DFT results

## wurtzite GaN (P63mc), Sc on Ga's site next to a vacancy of Ga, charge 0, spin 3/2, about Cs symmetry, nucleus: Ga with 4 N at 1.93 to 1.95 Å, 1.93 Å from the atom with the most spin, mean of 2 alike
PBEsol on HSE06 geometries results
remark: the isotropic part lacks core polarization
isotropic hf interaction constant a of ⁶⁹Ga: -28.6 MHz
⁶⁹Ga anisotropic hyperfine parameter b (A∥ = a + 2b): 0.05 MHz

## monoclinic IGZO (P2/m, monoclinic), Ir replacing Ga, Ga and Zn ordered in rows, charge 0, spin 1, about Cs symmetry, nucleus: Ga with 5 O at 1.91 to 2.04 Å, 3.12 Å from the atom with the most spin
r2SCAN on HSE06 geometries results
remark: the isotropic part lacks core polarization; in a test radical the isotropic part was over 25% off the all-electron value
isotropic hf interaction constant a of ⁶⁹Ga: -17.8 MHz
⁶⁹Ga anisotropic hyperfine parameter b (A∥ = a + 2b): 0.39 MHz

## beta-gallium(III) oxide (C2/m, monoclinic), Sn replacing Ga neighboring N replacing O, charge +1, spin 1/2, on the Ga site with 6 O at a mean 2.00 Å and the O site with 3 Ga at a mean 1.87 Å, about Cs symmetry, nucleus: Ga with 3 O at 1.82 to 1.85 Å and 1 N at 1.89 Å, 1.89 Å from the atom with the most spin, mean of 2 alike
HSE06 results
remark: the isotropic part lacks core polarization
isotropic hf interaction constant a of ⁶⁹Ga: -106 MHz
⁶⁹Ga anisotropic hyperfine parameter b (A∥ = a + 2b): 2.33 MHz

## zinc-blende gallium arsenide (F4̄3m, cubic), H at an interstitial site neighboring S replacing As, charge +1, spin 1/2, about C3v symmetry, nucleus: Ga with 4 As at 2.44 to 2.45 Å, 6.78 Å from the atom with the most spin, mean of 3 alike
r2SCAN on HSE06 geometries results
remark: this charge is never the stable one; the isotropic part lacks core polarization; in a test radical the isotropic part was over 25% off the all-electron value
isotropic hf interaction constant a of ⁶⁹Ga: 45.1 MHz
⁶⁹Ga anisotropic hyperfine parameter b (A∥ = a + 2b): 4.24 MHz